DFT results

4H-SiC in P63mc, P on Si's site next to Sc on Si's site, 4H polytype, charge +1, spin 1/2, on the quasi-cubic site of Si and the quasi-cubic site of Si, about C1 symmetry
functional: DD-PBE0 on HSE06 geometries
net spin on all the C atoms: 0.86 electrons
net spin on all the P atoms: 0.00 electrons
net spin on all the Sc atoms: 0.10 electrons
net spin on all the Si atoms: 0.04 electrons

amorphous In-Ga-Zn-O (In:Ga:Zn = 2:1:2), O atom (bonded to 2 In and 1 Zn; 2.77 Å from the defect) at interstitial H (charge -1; as H on metal; nearest metals Zn at 1.6 Å, Ga at 1.8 Å, In at 2.8 Å, In at 3.1 Å and In at 3.3 Å)
functional: HSE06 on r2SCAN geometries
remark: such values missed their lab check; a learned potential made the glass; usually not the lowest form at this charge
quadrupole coupling C_Q of ¹⁷O: 5.24 MHz

amorphous SiO$_2$ with a surface OH density of 4.1 nm⁻², band of the Si-O stretch of OH bonded to Si (mixed with the bend of OH bonded to Si; motion of the slab's own bonds; the higher in wavenumber of 2 such; one mode per cell) at the reacting site before the step O-H* + O-Hf(NEtMe)3* → (O)2Hf(NEtMe)2* + HNEtMe (earlier: Hf(NEtMe)4 binds at O-H and loses NEtMe as HNEtMe), cell area 1.5 nm²
functional: DFT (PBEsol)
remark: not checked against measurements; one small patch, and a learned potential made the glass; rough, from few k-points
infrared intensity (per cell, summed over both in-plane directions): 380 km/mol

NiSi$_2$ (nickel disilicide) in #225, Re$_{Ni}$ center
functional: PBEsol on r2SCAN geometries
remark: not checked against measurements
solution energy (against bulk Re and bulk Ni): 0.77 eV